Crystal  Space group  Case  Method  Remark  Result  observed
F6KRbRh  F-43m  +0.75% axial strain in the [001] direction  GGA-PBE  -  magnetic moment 0.11 μB/atom  -
Ag2Nb3S6Te  Amm2  -  GGA-PBEsol  -  mean atomic volume 18.9 Å^3/atom  -
AgCu2Sn  Fm-3m  -  r2SCAN+rVV10  doubtful: it includes the strain energy of another functional's geometry  ΔE_f 0.09 eV per atom  -
hcp Au  -  +1% biaxial strain in (11-20), no Poisson relaxation  optB88-vdW  -  computed band-gap energy 0.00 eV  unstrained Au (Fm-3m): band gap 0 eV (a metal, no gap)